Crystal; Symmetry; System; Method; Remark; Result; measured
FePb2Sb; I4/mmm; -; r²SCAN+rVV10; the magnetic order is undecided; "largest atomic moment 2.49 μB; magnetisation 0.00 T; size of the spin polarisation at Fermi level 0.00 %; lead of parallel spins over the best other order -2 meV per magnetic atom"; -
Al6Ge; C222; -; r2SCAN; -; formation energy 0.0 eV/atom; -
hexagonal Hf4Zr3N (hafnium zirconium nitride); P6_322; -; PBEsol; -; formation energy -0.5 eV/atom; -
ZnTi2GeS6; Pmn21; no spin; r²SCAN+rVV10; -; calculated band gap 0.2 eV; -
triclinic AsSe2; P-1; -; r²SCAN+rVV10; -; volume 26 Å³/atom; -
Ti3WO8; C2/m; -; r²SCAN+rVV10; -; formation energy -3.1 eV/atom; -
tetragonal CuFeO2 (copper iron oxide); P4_12_12; transition: Néel; r²SCAN+U fit to orders, Monte Carlo; -; Néel temperature by the fit to orders 548 K; "CuFeO2 (delafossite, R-3m): Néel temperature = 14 K (upper ordering temperature; commensurate ground state below 10.5 K)"
Co2NbMoS6; C2/m; -; r²SCAN+rVV10; -; formation energy -0.9 eV/atom; -